First-principles data

crystal & space group & functional & average Cu-site bond length (12 nearest neighbors) [Å] \\
\hline
CuCo2Ni3 & #12 & PBEsol & 2.475 \\
CoPtCu2 & P2/m & PBE & 2.630 \\
CuCo6Ni & #6 & PBEsol & 2.471 \\
Cu9InSn2 & #3 & PBEsol & 2.695 \\
CoCu2Ni & #8 & PBEsol & 2.497 \\
Mn2IrCu & #12 & PBEsol & 2.596 \\